Simulation summary

Within RPBE//rev-vdW-DF2, the NH2 adlayer on the Mo/Si-terminated (110) surface of tetragonal MoSi2 (cell cross-section 1.25 nm^2) (remark: not checked against measurements; the surface itself rearranges; at best metastable in rev-vdW-DF2; lies above a mixture of thinner and denser layers in rev-vdW-DF2) is found to have a mean energy of formation per adsorbate from NH3(g) and H2(g) at 13.6 per nm² of 0.49 eV.
Within optB88-vdW//rev-vdW-DF2, an adlayer of NH2 on Pt(111) (1.29 nm² cell) (remark: the surface itself rearranges) is found to have a mean energy of formation per adsorbate from NH3(g) and H2(g) at 7.8 per nm² of 0.21 eV.
CH3O-covered Ir(211) (cell cross-section 1.09 nm^2) was studied in rev-vdW-DF2 (remark: the surface itself rearranges), where its adlayer formation energy per adsorbate at 12.8 nm⁻², from CH4(g), H2O(g) and H2(g) equals 1.65 eV.
an adlayer of TiCp on Si-terminated C54-TiSi2(111) (cell cross-section 1.82 nm^2) was studied in optB88-vdW//rev-vdW-DF2 (remark: not checked against measurements; the surface itself rearranges; a forced packing, past saturation; the program warned about an electronic state), where its average formation energy per adsorbate with respect to solid Ti, CH4 gas and H2 gas, 5.0 adsorbates/nm² equals 4.58 eV.
atomic P adsorbed on Ni-terminated δ-Ni2Si(100) (axes b < a < c) (cell cross-section 1.05 nm^2) was studied in r²SCAN+rVV10//rev-vdW-DF2 (remark: not checked against measurements; the surface itself rearranges), where its mean energy of formation per adsorbate from PH3(g) and H2(g) at 11.5 per nm² equals -0.76 eV.
Within r²SCAN+rVV10//rev-vdW-DF2, an adlayer of acac on Si-terminated CoSi2(111) (1.12 nm² cell, acac: acetylacetonate) (remark: not checked against measurements; the surface itself rearranges) is found to have an adlayer formation energy per adsorbate at 3.6 nm⁻², from CH4(g), H2O(g) and H2(g) of 5.12 eV.
Within r²SCAN+rVV10//rev-vdW-DF2, CH3C-covered Mo(110) (cell cross-section 1.12 nm^2) is found to have a mean energy of formation per adsorbate from CH4(g) and H2(g) at 0.9 per nm² of 0.79 eV, a mean energy of formation per adsorbate from CH4(g) and H2(g) at 1.8 per nm² of 0.77 eV, a mean energy of formation per adsorbate from CH4(g) and H2(g) at 3.6 per nm² of 0.75 eV, a mean energy of formation per adsorbate from CH4(g) and H2(g) at 5.3 per nm² of 0.92 eV, a mean energy of formation per adsorbate from CH4(g) and H2(g) at 7.1 per nm² of 1.02 eV and a mean energy of formation per adsorbate from CH4(g) and H2(g) at 8.0 per nm² of 1.15 eV.
Within optB88-vdW//rev-vdW-DF2, an adlayer of acac on Ru/Si-terminated CsCl-type RuSi(110) (0.97 nm² cell, acac: acetylacetonate) (remark: not checked against measurements) is found to have an adlayer formation energy per adsorbate at 1.0 nm⁻², from CH4(g), H2O(g) and H2(g) of 4.33 eV, an adlayer formation energy per adsorbate at 2.1 nm⁻², from CH4(g), H2O(g) and H2(g) of 4.16 eV, an adlayer formation energy per adsorbate at 3.1 nm⁻², from CH4(g), H2O(g) and H2(g) of 4.49 eV, an adlayer formation energy per adsorbate at 4.1 nm⁻², from CH4(g), H2O(g) and H2(g) of 4.61 eV and an adlayer formation energy per adsorbate at 5.1 nm⁻², from CH4(g), H2O(g) and H2(g) of 5.01 eV.
atomic oxygen adsorbed as a layer on Al-terminated Al3Ta(110) (cell cross-section 1.4 nm^2) was studied in r²SCAN+rVV10//rev-vdW-DF2 (remark: not checked against measurements), where its integral formation energy per adsorbate at 0.7 nm⁻², referred to gaseous O2 equals -4.07 eV.
Within rev-vdW-DF2, an adlayer of atomic Nb on Si-terminated NbSi2(10-12) (1.53 nm² cell) (remark: not checked against measurements; the surface itself rearranges; at best metastable in rev-vdW-DF2; lies above a mixture of thinner and denser layers in rev-vdW-DF2; may be far too high, as forms that rebuild the surface were set aside) is found to have an adsorbate formation energy averaged over the layer, 11.7 nm⁻², taking Nb(s) as the zero of energy for Nb of 0.33 eV.
an adlayer of atomic O on N/Ti-terminated TiN(100) (1.07 nm² cell) was studied in optB88-vdW//rev-vdW-DF2 (remark: not checked against measurements; the surface itself rearranges; may be far too high, as forms that rebuild the surface were set aside), where its integral formation energy per adsorbate at 11.2 nm⁻², referred to gaseous O2 equals -2.08 eV.
SiCl-covered Ni(111) (cell cross-section 0.85 nm^2) was studied in optB88-vdW//rev-vdW-DF2 (remark: not checked against measurements), where its adlayer formation energy per adsorbate at 1.2 nm⁻², from SiH4(g), HCl(g) and H2(g) equals -2.19 eV, its adlayer formation energy per adsorbate at 3.5 nm⁻², from SiH4(g), HCl(g) and H2(g) equals -2.20 eV, its adlayer formation energy per adsorbate at 4.7 nm⁻², from SiH4(g), HCl(g) and H2(g) equals -2.22 eV, its adlayer formation energy per adsorbate at 5.9 nm⁻², from SiH4(g), HCl(g) and H2(g) equals -2.22 eV, its adlayer formation energy per adsorbate at 7.1 nm⁻², from SiH4(g), HCl(g) and H2(g) equals -2.20 eV and its adlayer formation energy per adsorbate at 8.3 nm⁻², from SiH4(g), HCl(g) and H2(g) equals -2.17 eV.
Within RPBE//rev-vdW-DF2, an adlayer of CoCp on Al/Co-terminated CoAl(110) (cell cross-section 1.6 nm^2) (remark: not checked against measurements; may include the slab's own magnetism) is found to have an average formation energy per adsorbate with respect to solid Co, CH4 gas and H2 gas, 2.5 adsorbates/nm² of 6.17 eV and an average formation energy per adsorbate with respect to solid Co, CH4 gas and H2 gas, 3.1 adsorbates/nm² of 6.50 eV.
atomic tantalum adsorbed as a layer on Si-terminated TaSi2(10-12) (cell cross-section 1.53 nm^2) was studied in optB88-vdW//rev-vdW-DF2 (remark: not checked against measurements; lies above a mixture of thinner and denser layers in rev-vdW-DF2), where its adsorbate formation energy averaged over the layer, 2.0 nm⁻², taking Ta(s) as the zero of energy for Ta equals 0.79 eV.
Within r²SCAN+rVV10//rev-vdW-DF2, OH adlayer on Si-terminated MnP-type RhSi(011) (b < a < c) (cell cross-section 1.58 nm^2) (remark: not checked against measurements; the surface itself rearranges) is found to have a mean energy of formation per adsorbate from H2O(g) and H2(g) at 11.4 per nm² of -0.78 eV.
OH adlayer on the Co/Si-terminated CoSi(100) surface (cell cross-section 1.17 nm^2) was studied in r²SCAN+rVV10//rev-vdW-DF2 (remark: not checked against measurements; the surface itself rearranges; at best metastable in rev-vdW-DF2; lies above a mixture of thinner and denser layers in rev-vdW-DF2; the slab's lower magnetic state isn't used), where its mean energy of formation per adsorbate from H2O(g) and H2(g) at 10.2 per nm² equals -0.68 eV.
Within optB88-vdW//rev-vdW-DF2, an adlayer of atomic Si on Si-terminated PtSi(011) (axes b < a < c) (cell cross-section 1.58 nm^2) (remark: not checked against measurements; at best metastable in rev-vdW-DF2; lies above a mixture of thinner and denser layers in rev-vdW-DF2) is found to have a mean energy of formation per adsorbate from SiH4(g) and H2(g) at 15.2 per nm² of 0.03 eV.
Within rev-vdW-DF2, atomic carbon adsorbed as a layer on Si-terminated NiSi2(111) (cell cross-section 1.15 nm^2) (remark: not checked against measurements; the surface itself rearranges) is found to have a mean energy of formation per adsorbate from CH4(g) and H2(g) at 8.7 per nm² of 2.41 eV, a mean energy of formation per adsorbate from CH4(g) and H2(g) at 9.5 per nm² of 2.42 eV and a mean energy of formation per adsorbate from CH4(g) and H2(g) at 10.4 per nm² of 2.47 eV.
an adlayer of CH3O on Co(0001) (0.85 nm² cell) was studied in rev-vdW-DF2 (remark: not checked against measurements; a forced packing, past saturation), where its adlayer formation energy per adsorbate at 11.8 nm⁻², from CH4(g), H2O(g) and H2(g) equals 1.26 eV.
Within optB88-vdW//rev-vdW-DF2, an adlayer of atomic B on Rh(211) (1.07 nm² cell) (remark: the surface itself rearranges) is found to have a mean energy of formation per adsorbate from BH3(g) and H2(g) at 3.7 per nm² of -1.81 eV, a mean energy of formation per adsorbate from BH3(g) and H2(g) at 9.4 per nm² of -1.73 eV, a mean energy of formation per adsorbate from BH3(g) and H2(g) at 10.3 per nm² of -1.71 eV, a mean energy of formation per adsorbate from BH3(g) and H2(g) at 16.9 per nm² of -1.44 eV, a mean energy of formation per adsorbate from BH3(g) and H2(g) at 20.6 per nm² of -1.38 eV and a mean energy of formation per adsorbate from BH3(g) and H2(g) at 22.5 per nm² of -1.36 eV.
Within rev-vdW-DF2, atomic molybdenum adsorbed as a layer on Si-terminated Mo3Si(110) (cell cross-section 1.35 nm^2) (remark: not checked against measurements; lies above a mixture of thinner and denser layers in rev-vdW-DF2) is found to have an adsorbate formation energy averaged over the layer, 3.0 nm⁻², taking Mo(s) as the zero of energy for Mo of 0.81 eV, an adsorbate formation energy averaged over the layer, 5.9 nm⁻², taking Mo(s) as the zero of energy for Mo of 0.66 eV, an adsorbate formation energy averaged over the layer, 8.9 nm⁻², taking Mo(s) as the zero of energy for Mo of 0.65 eV, an adsorbate formation energy averaged over the layer, 10.3 nm⁻², taking Mo(s) as the zero of energy for Mo of 0.62 eV, an adsorbate formation energy averaged over the layer, 11.8 nm⁻², taking Mo(s) as the zero of energy for Mo of 0.58 eV and an adsorbate formation energy averaged over the layer, 13.3 nm⁻², taking Mo(s) as the zero of energy for Mo of 0.55 eV.
Within rev-vdW-DF2, the N(CH3)2* adlayer on TiSi(210) (Si termination, b < c < a) (cell cross-section 0.97 nm^2) (remark: not checked against measurements) is found to have an adlayer formation energy per adsorbate at 1.0 nm⁻², from CH4(g), NH3(g) and H2(g) of 1.04 eV, an adlayer formation energy per adsorbate at 2.1 nm⁻², from CH4(g), NH3(g) and H2(g) of 1.07 eV, an adlayer formation energy per adsorbate at 3.1 nm⁻², from CH4(g), NH3(g) and H2(g) of 1.09 eV, an adlayer formation energy per adsorbate at 4.1 nm⁻², from CH4(g), NH3(g) and H2(g) of 1.14 eV, an adlayer formation energy per adsorbate at 5.1 nm⁻², from CH4(g), NH3(g) and H2(g) of 1.31 eV and an adlayer formation energy per adsorbate at 6.2 nm⁻², from CH4(g), NH3(g) and H2(g) of 1.71 eV.
layer of C adatoms on the (10-15) surface of Ru (cell cross-section 1.35 nm^2) was studied in optB88-vdW//rev-vdW-DF2 (remark: lies above a mixture of thinner and denser layers in rev-vdW-DF2), where its mean energy of formation per adsorbate from CH4(g) and H2(g) at 5.9 per nm² equals 1.36 eV.
Within RPBE//rev-vdW-DF2, an overlayer of CH3CH(CH2)CH3 on Al-terminated Al3Ti(110) (cell cross-section 1.4 nm^2) (remark: not checked against measurements) is found to have a mean energy of formation per adsorbate from CH4(g) and H2(g) at 0.7 per nm² of 3.39 eV, a mean energy of formation per adsorbate from CH4(g) and H2(g) at 2.9 per nm² of 3.36 eV, a mean energy of formation per adsorbate from CH4(g) and H2(g) at 3.6 per nm² of 3.45 eV, a mean energy of formation per adsorbate from CH4(g) and H2(g) at 4.3 per nm² of 3.55 eV, a mean energy of formation per adsorbate from CH4(g) and H2(g) at 5.0 per nm² of 4.00 eV and a mean energy of formation per adsorbate from CH4(g) and H2(g) at 5.7 per nm² of 4.46 eV.